Calculated properties

Within r²SCAN+rVV10, tetragonal PSn is found to have a magnetic moment of 0.00 μB/atom.
Within DFT-r2SCAN, Pd6Ag5Ga (space group Immm) is found to have a shear modulus of 29 GPa and a Young's modulus of 82 GPa.
Within r²SCAN+rVV10, Ga2MgN4Sn (space group Pmn2_1, no. 31) is found to have an atomic volume of 12.5 A^3/atom.
Within Boltzmann equation in r²SCAN, CsSH (space group I4/m) is found to have an average relative linewidth ⟨Γ/ω⟩ at 300 K from the r2SCAN phonon Boltzmann equation of 25.71 %.